Simulation summary

| Compound | Space group | Method | Remark | Energy of mixing from HfSSe and HfSTe in the P21/m structure [meV/atom] |
|---|---|---|---|---|
| Hf4S4Te3Se | Cm | rev-vdW-DF2 | doubtful: it includes the strain energy of another functional's geometry | 3.491 |
| Hf2S2TeSe | Pm | rev-vdW-DF2 | doubtful: it includes the strain energy of another functional's geometry | 3.407 |